DFT results

ScGaAlN3 (P3m1)
functional: MACE-MPA-0+D3(BJ) (machine-learned potential)
arithmetic mean of the Voigt and Reuss shear moduli: 123.4 GPa
Hill Young's modulus EH: 315.3 GPa
elastic stiffness constant C11: 447.3 GPa
elastic stiffness constant C12: 156.8 GPa
elastic stiffness constant C13: 111.1 GPa
elastic stiffness constant C33: 476.8 GPa

rhombohedral Sr4HgPb2 (R-3m)
functional: GGA-PBEsol
arithmetic mean of the Voigt and Reuss shear moduli: 19.12 GPa
Hill Young's modulus EH: 46.81 GPa
elastic stiffness constant C11: 54.66 GPa
elastic stiffness constant C12: 15.96 GPa
elastic stiffness constant C13: 15.14 GPa
elastic stiffness constant C33: 52.92 GPa